First-principles data

RbMgAuSe2 (Cmme) was studied in r²SCAN+rVV10, where its stiffness coefficient c44 equals 13.7 GPa, its stiffness coefficient c55 equals 11.0 GPa and its stiffness coefficient c66 equals 3.5 GPa.

Y5RhS4 (#139) was studied in r2SCAN meta-GGA, where its stiffness coefficient c11 equals 151 GPa, its stiffness coefficient c12 equals 93.4 GPa, its stiffness coefficient c13 equals 42.9 GPa, its stiffness coefficient c33 equals 167 GPa, its stiffness coefficient c44 equals 38.7 GPa and its stiffness coefficient c66 equals 90.7 GPa.

Within r2SCAN meta-GGA, Ba7Ge(BO3)6 (R-3) is found to have a stiffness coefficient c11 of 105 GPa, a stiffness coefficient c12 of 40.5 GPa, a stiffness coefficient c13 of 61.4 GPa, a stiffness coefficient c33 of 143 GPa, a stiffness coefficient c44 of 28.8 GPa and a stiffness coefficient c14 of 0.5 GPa.

LaYPd2 (#38) was studied in r2SCAN meta-GGA, where its stiffness coefficient c11 equals 106 GPa, its stiffness coefficient c12 equals 65.1 GPa, its stiffness coefficient c13 equals 75.5 GPa, its stiffness coefficient c22 equals 99.2 GPa, its stiffness coefficient c23 equals 57.0 GPa and its stiffness coefficient c33 equals 113 GPa.

SrNiP2O7 (#14) was studied in r²SCAN+U, where its stiffness coefficient c46 equals -9.6 GPa.

Sc3Te (Cmcm) was studied in r2SCAN meta-GGA, where its stiffness coefficient c44 equals 36.7 GPa, its stiffness coefficient c55 equals 62.9 GPa and its stiffness coefficient c66 equals 35.9 GPa.

VZn5 (#65) was studied in r2SCAN meta-GGA, where its stiffness coefficient c44 equals 74.6 GPa, its stiffness coefficient c55 equals 58.0 GPa and its stiffness coefficient c66 equals 83.0 GPa.

ZnGa2TeO6 (#15) was studied in r2SCAN meta-GGA, where its stiffness coefficient c46 equals 5.5 GPa.

C4H22Cl3NdO10 (#2) was studied in r²SCAN+rVV10, where its stiffness coefficient c44 equals 14.5 GPa, its stiffness coefficient c55 equals 10.9 GPa, its stiffness coefficient c66 equals 12.1 GPa, its stiffness coefficient c14 equals 0.0 GPa, its stiffness coefficient c15 equals -6.0 GPa and its stiffness coefficient c16 equals -3.5 GPa.

Within r2SCAN meta-GGA, La4Rh2Pd5 (#10) is found to have a stiffness coefficient c46 of 0.4 GPa.

Sr2Rh3PtGa4 (P-4m2) was studied in r2SCAN meta-GGA, where its stiffness coefficient c11 equals 155 GPa, its stiffness coefficient c12 equals 70.5 GPa, its stiffness coefficient c13 equals 93.3 GPa, its stiffness coefficient c33 equals 148 GPa, its stiffness coefficient c44 equals 37.2 GPa and its stiffness coefficient c66 equals 35.7 GPa.

Within r2SCAN meta-GGA, KInW2O8 (P-3m1) is found to have a stiffness coefficient c11 of 90.9 GPa, a stiffness coefficient c12 of 43.8 GPa, a stiffness coefficient c13 of 16.7 GPa, a stiffness coefficient c33 of 38.6 GPa, a stiffness coefficient c44 of 13.3 GPa and a stiffness coefficient c14 of 2.5 GPa.

Sr2TiIrO6 (#225) was studied in r2SCAN meta-GGA, where its stiffness coefficient c11 equals 352 GPa, its stiffness coefficient c12 equals 118 GPa and its stiffness coefficient c44 equals 83.5 GPa.

Y2CoRuAl (#44) was studied in r2SCAN meta-GGA, where its stiffness coefficient c11 equals 147 GPa, its stiffness coefficient c12 equals 75.1 GPa, its stiffness coefficient c13 equals 81.6 GPa, its stiffness coefficient c22 equals 125 GPa, its stiffness coefficient c23 equals 51.7 GPa and its stiffness coefficient c33 equals 170 GPa.

Within r2SCAN meta-GGA, LaPd3Si (#99) is found to have a stiffness coefficient c11 of 165 GPa, a stiffness coefficient c12 of 71.0 GPa, a stiffness coefficient c13 of 120 GPa, a stiffness coefficient c33 of 174 GPa, a stiffness coefficient c44 of 47.3 GPa and a stiffness coefficient c66 of 28.1 GPa.

Within r2SCAN meta-GGA, Y3Cu2 (Cmmm) is found to have a stiffness coefficient c11 of 92.3 GPa, a stiffness coefficient c12 of 47.5 GPa, a stiffness coefficient c13 of 47.6 GPa, a stiffness coefficient c22 of 82.1 GPa, a stiffness coefficient c23 of 43.2 GPa and a stiffness coefficient c33 of 81.7 GPa.

C6H10Cl6O2 (#14) was studied in r²SCAN+rVV10, where its stiffness coefficient c11 equals 24.3 GPa, its stiffness coefficient c12 equals 6.0 GPa, its stiffness coefficient c13 equals 4.0 GPa, its stiffness coefficient c22 equals 18.4 GPa, its stiffness coefficient c23 equals 8.6 GPa and its stiffness coefficient c33 equals 16.6 GPa.

Within r²SCAN+U, MoSbO5 (P21/c) is found to have a stiffness coefficient c46 of 7.0 GPa.

Hf2WSi2 (P4/mbm) was studied in r2SCAN meta-GGA, where its stiffness coefficient c11 equals 353 GPa, its stiffness coefficient c12 equals 140 GPa, its stiffness coefficient c13 equals 118 GPa, its stiffness coefficient c33 equals 281 GPa, its stiffness coefficient c44 equals 154 GPa and its stiffness coefficient c66 equals 130 GPa.

Mn4N3 (#139) was studied in r2SCAN meta-GGA, where its stiffness coefficient c11 equals 266 GPa, its stiffness coefficient c12 equals 77.7 GPa, its stiffness coefficient c13 equals 63.8 GPa, its stiffness coefficient c33 equals 325 GPa, its stiffness coefficient c44 equals 94.2 GPa and its stiffness coefficient c66 equals 101 GPa.

Within r²SCAN+rVV10, BaPtTe (P-6m2) is found to have a stiffness coefficient c11 of 131 GPa, a stiffness coefficient c12 of 79.0 GPa, a stiffness coefficient c13 of 31.5 GPa, a stiffness coefficient c33 of 85.9 GPa and a stiffness coefficient c44 of 29.7 GPa.

Within r²SCAN+U, Ca3MgFe2(CO3)6 (#2) is found to have a stiffness coefficient c11 of 191 GPa, a stiffness coefficient c12 of 87.9 GPa, a stiffness coefficient c13 of 65.5 GPa, a stiffness coefficient c22 of 192 GPa, a stiffness coefficient c23 of 69.5 GPa and a stiffness coefficient c33 of 113 GPa.

Sr2CuSbS5 (Cmc21) was studied in r2SCAN meta-GGA, where its stiffness coefficient c11 equals 129 GPa, its stiffness coefficient c12 equals 28.3 GPa, its stiffness coefficient c13 equals 36.3 GPa, its stiffness coefficient c22 equals 59.6 GPa, its stiffness coefficient c23 equals 36.8 GPa and its stiffness coefficient c33 equals 52.5 GPa.

TbRuAsO (P4/nmm) was studied in r2SCAN meta-GGA, where its stiffness coefficient c11 equals 220 GPa, its stiffness coefficient c12 equals 105 GPa, its stiffness coefficient c13 equals 79.9 GPa, its stiffness coefficient c33 equals 129 GPa, its stiffness coefficient c44 equals 40.4 GPa and its stiffness coefficient c66 equals 104 GPa.